DFT results

formula; symmetry; functional; remark; mean electron effective mass [m_e]
MoSnS2Te2; C2, No. 5; GGA-PBEsol; doubtful: it relaxed to a cell whose proportions differ from the given one's by over 8%; 0.82
Sb2O2S; Pnnm, No. 58; BLYP; -; 0.25
Mg3CdTe2S2; Cmm2, No. 35; GGA-PBEsol; -; 0.20
HfTeH2; R3m; r2SCAN+SOC; -; 0.26
Cd2HgZnS4; P3m1; AM05; -; 0.11
Cs2KOBr; P4/mmm, No. 123; GGA-PBEsol; -; 0.34
Al2PAs; C2/m; TM; doubtful; 0.21
Cd7Se5Te2; R3m, No. 160; r²SCAN; -; 0.09
Sc2InAl2N5; I4mm, No. 107; MS1; -; 0.36
BeAg2I4; I-42m, No. 121; GFN1-xTB (tight binding); -; 0.34
Ba2AlTaO6; Fm-3m, No. 225; SCAN; -; 0.93
Ag2ZnCl4; I-42m, No. 121; GGA-PBEsol; -; 0.36
Li2PbBr4; C2/m; TM; doubtful: it relaxed to a cell whose proportions differ from the given one's by over 8%; 0.42
CsRbN3I; P42_12, No. 90; r²SCAN; -; 0.73
Mg2SnSiO6; C2/m; r²SCAN; -; 0.36
KLiPdO2; C2/m; TASK; -; 1.94